Simulation summary

| formula | space group | method | remark | result |
|---|---|---|---|---|
| Ba3MgSr5 | Imm2 | OFR2 | doubtful: it includes the strain energy of another functional's geometry | formation enthalpy 0.04 eV atom⁻¹ |
| Ca2SiZn | Fm-3m | PET-OMat-S (machine-learned potential) | - | volume per atom 23.9 Å^3/atom |